{"compound": "monoclinic Sc2In2Al3N7", "space_group": "Cm", "method": "HSE06", "average bond length from Al to its 6 closest atoms [Å]": 2.136}
{"compound": "monoclinic Mg2GaAl2InO8", "space_group": "Cm", "method": "HSE06", "average bond length from Al to its 6 closest atoms [Å]": 1.952, "average bond length from In to its 6 closest atoms [Å]": 2.118}